Simulation summary

formula; symmetry; system; theory; remark; result
h-BN; P6₃/mmc; carbon-aluminum pair (C_{N}–Al_{B}), at the measured lattice, charge +1, atom: B with 2 N at 1.42 to 1.45 Å and 1 C at 1.50 Å, 1.5 Å from the defect; HSE06 ΔSCF on r2SCAN geometries; such values missed their lab check, which had only other elements; B 1s BE shift vs. pristine crystal 0.34 eV
C; Fd3̄m; aluminum-vacancy complex (V_{C}–Al_{C}), q = -2, S = 1/2, ~C_2h; r2SCAN on HSE06 geometries; -; "spin population summed over all Al atoms 0.02 electrons; spin population summed over all C atoms 0.97 electrons"
the aqueous cleavage of the Ti-N bond of Ti(OH)3-NHTi(OH)3 (a cluster model of the oxidised surface of a nitride of Ti) by H2PO4⁻; -; 3 further explicit waters, etchant at 1 mol/L, a path on which the metal first binds the new group; ωB97M-V/SMD//B3LYP-D4; "this method missed its lab check; includes the metal's uptake of water; the metal may hold too few waters; forms with a further bridge, which can be much lower, were left out"; "free energy of the pre-reaction complex with respect to the isolated reactants at 25 °C -34.9 kJ mol⁻¹; activation free energy from the separated reactants to the first transition state (Ti–O bond formation) at 25 °C -21.9 kJ mol⁻¹; ΔG of the first intermediate (bond unbroken, new non-aqua ligand on the metal) vs. separated reactants at 25 °C -71.5 kJ mol⁻¹; G_rel(TS2) at 25 °C (Ti–O bond making, isolated reactants = 0) -35.2 kJ mol⁻¹; ΔG of the second intermediate vs. separated reactants (bond intact, new ligand other than H2O on the metal, 25 °C) -66.7 kJ mol⁻¹; ΔG‡ for Ti-N bond cleavage via TS3 measured from the separated reactants at 25 °C -37.6 kJ mol⁻¹"
N-covered Ru(101̄0) at a coverage of 1.1 N atoms/nm², starting from the clean surface; -; 0.92 nm² supercell; r2SCAN+rVV10; r2SCAN+rVV10's magnetism here may be an artefact; "q_Ru from Bader analysis before modification, averaged over surface Ru that will bond to 1 added N -0.04 e; mean Bader charge of surface Ru bonded to 1 added N, after modification 0.26 e; ⟨d(Ru–Ru)⟩ of the intact back bonds before modification for surface Ru bonded to 1 of the added N atoms 2.633 Å; ⟨d(Ru–Ru)⟩ of the intact back bonds after modification for surface Ru bonded to 1 of the added N atoms 2.671 Å"
4H-SiC; P63mc; Ca on Si's site, 4H polytype, charge 0, spin 1, on the quasi-cubic site of Si, about Cs symmetry, nucleus: Ca with 5 C at 2.23 to 2.89 Å, part of the defect, 2.24 Å from the atom with the most spin; r2SCAN on HSE06 geometries; "rough, as it's sensitive to the k-mesh; the isotropic part lacks core polarization"; "a_iso for calcium-43 -11.1 MHz; anisotropic ⁴³Ca hyperfine constant b (A∥ = a + 2b) 4.12 MHz"
amorphous Ga-Zn oxide (Ga:Zn = 1:5); -; "Zn atom (bonded to 3 O and 1 H; to 4 O without the defect; 1.70 Å from the defect) at interstitial H (charge -1; as H on metal; nearest metals Zn at 1.6 Å, Zn at 1.7 Å, Zn at 2.4 Å, Zn at 2.4 Å and Zn at 3.0 Å)"; r2SCAN; "such values missed their lab check; a learned potential made the glass; usually not the lowest form at this charge"; "⁶⁷Zn quadrupolar coupling constant C_Q 13.7 MHz; EFG asymmetry parameter η 0.15"
beta-Si₃N₄; -; carbon-boron pair (C_{Si}–B_{Si}), total magnetic moment 1 μB for q = -2 and 0 μB for q = -3; r2SCAN; "the pair isn't bound at some charges; one vibration describes it poorly; from an extrapolated curve; such barriers missed their lab check, and real ones can be far lower"; E_b,p (classical, CC diagram, q = -3 before capture) 1.28 eV
wurtzite GaN; P6₃mc; iron-calcium pair (Fe_{Ga}–Ca_{Ga}), Q = -1, S = 5/2, point group ~Cs; DD-PBE0 on HSE06 geometries; -; "spin population summed over all Ca atoms 0.01 electrons; spin population summed over all Fe atoms 4.03 electrons; spin population summed over all Ga atoms 0.12 electrons; spin population summed over all N atoms 0.84 electrons"
the aqueous oxidation of the Si-Si bond of SiH(OH)-Si on an edge of a ten-atom cage cut from silicon and capped with H, as on a (100) face (a cluster model of silicon) by H2O2 with NH3; -; 3 further explicit waters, etchant at 1 mol/L, its parts already together, multistep oxidation; PBE0-D3(BJ)/SMD//B3LYP-D4; this method missed its lab check; "free energy of the pre-reaction complex with respect to the isolated reactants at 25 °C 5.9 kJ mol⁻¹; activation free energy from the separated reactants to the first transition state (Si–O bond formation) at 25 °C 47.7 kJ mol⁻¹; Gibbs energy of the addition intermediate at 25 °C measured from the isolated reactants 37.8 kJ mol⁻¹; Gibbs free energy of TS2 (Si–O formation, Si–Si and O–O cleavage, H transfer) relative to the separated reactants at 25 °C 35.6 kJ mol⁻¹; G(product complex) − G(separated reactants) at 25 °C -466.4 kJ mol⁻¹"
near-interface V_O at the 4H-SiC(112̄0)/SiO₂ interface; -; 3.2 Å into the amorphous SiO2 from interface 1, total charge 0, reaction: Si-Si + H2 → Si-H + H-Si; r2SCAN; "one path at one site in one model; may include a change elsewhere in the stack; not checked against measurements"; "IS energy referenced to the separated reactants, neutral site and gas-phase H₂ 0.02 eV; transition-state energy, E_TS, with the bare neutral site and H₂ in the gas phase as the energy zero 2.65 eV; FS energy referenced to the separated reactants, neutral site and gas-phase H₂ -0.05 eV"
a-InGaO (In:Ga = 1:1); -; "Ga atom (bonded to 4 O; to 5 O without the defect; 2.39 Å from the defect) at an O vacancy (charge 0; the missing O was bonded to 3 Ga; nearest metals Ga at 1.5 Å, Ga at 1.6 Å, Ga at 2.4 Å, In at 3.4 Å and Ga at 3.4 Å)"; r2SCAN; "such values missed their lab check; a learned potential made the glass"; "⁷¹Ga quadrupolar coupling constant C_Q 18.3 MHz; EFG asymmetry parameter η 0.49"
bare monoclinic ZrO2(-111); -; "C atom (bonded to 3 H and C; one of 6 alike) of intact adsorbed SiH2(NHtBu)2, coverage 0.75 per nm²"; r2SCAN ΔSCF on r2SCAN+rVV10 geometries; its lab check passed, but had no case like this; C 1s BE (vs. E_vac of the adsorbate-free surface, one-point calibration to experiment) 289.81 eV
AlClI₂ on the θ-CuAl₂(101) surface terminated by Al and Cu; -; -; RPBE//rev-vdW-DF2; "the same calculation in rev-vdW-DF2 missed its lab check; some starts fell apart, so it may be short-lived"; "energy of adsorption (negative = exothermic) -0.92 eV; ΔE_form (ref. Al(s), HCl(g), HI(g), H₂(g)) -3.66 eV"
beta-Ga₂O₃; C2/m; nitrogen-iron pair (N_{O}–Fe_{Ga}), charge +1, spin 5/2, on the Ga site with 6 O at a mean 2.00 Å and the O site with 3 Ga at a mean 1.87 Å, about Cs symmetry, nucleus: Ga with 3 O at 1.83 to 1.86 Å and 1 N at 1.96 Å, 3.39 Å from the atom with the most spin, mean of 2 alike; HSE06; the isotropic part lacks core polarization; "smallest-magnitude principal value of the ⁶⁹Ga hyperfine tensor 1.99 MHz; intermediate-magnitude principal value of the ⁶⁹Ga hyperfine tensor 2.53 MHz; largest-magnitude principal value of the ⁶⁹Ga hyperfine tensor 3.93 MHz"
diamond cubic Si; -; platinum-bismuth pair (Pt_{Si}–Bi_{Si}), charge 0, spin 1/2, about Cs symmetry, nucleus: Bi with 3 Si at 2.62 to 2.63 Å and 1 Pt at 2.65 Å, part of the defect, 2.65 Å from the atom with the most spin; DD-PBE0 on HSE06 geometries; "the ground state is unsure; the isotropic part lacks core polarization"; "²⁰⁹Bi isotropic hyperfine coupling constant A_iso 3543 MHz; anisotropic ²⁰⁹Bi hyperfine constant b (A∥ = a + 2b) 132 MHz"
NiAl; Pm3̄m; tantalum atoms randomly occupying aluminum lattice sites, 12% Al-site defects, equivalent to 6.1 in every 100 lattice sites, spins initialized ferromagnetically; PBEsol; -; "d_min(Ta–Ta) 2.77 Å; minimum interatomic distance r_min for Ta-Al pairs 2.84 Å; minimum interatomic distance r_min for Ta-Ni pairs 2.47 Å; d_min(Al–Al) 2.78 Å; minimum interatomic distance r_min for Al-Ni pairs 2.40 Å; d_min(Ni–Ni) 2.68 Å"
α-cristobalite SiO₂(101) with 4.9 Q³ silanols/nm²; -; "N atom (in C8H17FeN2; bonded to 2 C and Fe; accepting an H bond from O; one of 2 alike) of the adsorbed product of the step O-H* + Fe(iPr-amd)2 → O-Fe(iPr-amd)* + HiPr-amd (iPr-amd = N,N'-diisopropylacetamidinato), θ = 0.61 nm⁻²"; HSE06 ΔSCF on r2SCAN+rVV10 geometries; "its lab check passed, but had no case like this; the product may have lower forms; less sure, as electrons probably drifted into a level that the hole pulls down"; N 1s BE (vs. E_vac of the adsorbate-free surface, one-point calibration to experiment) 403.17 eV
Zn on Nb's site in amorphous NbN; -; mean over sites; PBEsol on r2SCAN geometries; "not checked against measurements; a learned potential made the glass"; ΔE_sub, reference: bulk Zn, bulk Nb 2.52 eV
sphalerite ZnTe; -; scandium on the zinc site (Sc_{Zn}), total magnetic moment 0 μB for q = +1 and 1 μB for q = 0; r2SCAN + one-dimensional multiphonon theory with HSE06 coupling; "other routes probably dominate; depends on where the coupling is taken; such values missed their lab check badly, and real capture can be far faster"; direct MPE electron capture cross section at 300 K (initial charge +1) 3.2e-17 cm²
wurtzite AlN; P63mc; Si on Al's site next to Zr on Al's site, charge +1, spin 1/2, about C1 symmetry, nucleus: Al with 4 N at 1.88 to 1.90 Å, 3.28 Å from the atom with the most spin; HSE06; the isotropic part lacks core polarization; "²⁷Al isotropic hyperfine coupling constant 8.93 MHz; axial part b of the aluminum-27 hyperfine interaction (A∥ = A_iso + 2b) 1.03 MHz"
amorphous In-Ga-Zn oxide (In:Ga:Zn = 1:3:2); -; "O atom (bonded to 2 Ga and 1 Zn; 2.78 Å from the defect) (the lower in coupling of 2 such) at interstitial H (charge +1; as a hydroxyl; nearest metals Ga at 2.3 Å, Ga at 2.4 Å, Zn at 2.5 Å, Zn at 2.9 Å and Ga at 3.1 Å)"; r2SCAN; "such values missed their lab check; a learned potential made the glass; includes a lasting rearrangement of the glass"; "C_Q (e²qQ/h) of ¹⁷O 5.78 MHz; EFG asymmetry parameter η 0.40"
hydroxyl-covered monoclinic HfO₂(1̄11) with OH densities of 2.3 nm⁻² (terminal) and 2.3 nm⁻² (bridging); -; "surface Hf atom (bonded to 6 O, and to O of the adsorbate; 1.5 Å below the adsorbate-free surface's top heavy atom) beside the adsorbed product of the step O-H* + O-MoO2Cl* → (O)2MoO2* + HCl (earlier: MoO2Cl2 binds at O-H and loses Cl as HCl), θ = 0.76 nm⁻²"; r2SCAN+rVV10; the product may have lower forms; "smallest bonded Hf–O distance 2.09 Å; longest Hf–O bond length 2.23 Å; d(Hf–O_ads) 2.09 Å"
Pt(CH₂CHCH₂)₂(ads) → Pt(CH₂CHCH₂)(CH₂CHCH)(ads) + H(ads) on Si-terminated PtSi(011), axes b < a < c, at an Cl precoverage of 5.7 nm⁻²; -; supercell area of 1.58 nm²; RPBE//rev-vdW-DF2; "the layer rearranges into a higher form than its reference, and a lower one may exist; the barrier may be too low, as DFT didn't follow the whole path; the reactant is unbound in this method, so this means little"; activation barrier relative to the adsorbed reactant 0.88 eV
α-quartz GeO2; P3121; Al on Ge's site next to Y on Ge's site, charge -1, spin 1/2, about C1 symmetry, nucleus: Al with 4 O at 1.72 to 1.81 Å, part of the defect, 1.81 Å from the atom with the most spin; PBEsol on HSE06 geometries; the isotropic part lacks core polarization; "²⁷Al isotropic hyperfine coupling constant -28.8 MHz; axial part b of the aluminum-27 hyperfine interaction (A∥ = A_iso + 2b) 0.86 MHz"